1. RuNi3Si4 [R3]: PBEsol N(E) within ~0.4 eV of EF 0.306 states/eV per atom
2. beta-zirconium monosilicide, Zn at the Si position, substitution level 1/12: r2SCAN+SOC ΔE_sub 0.77 eV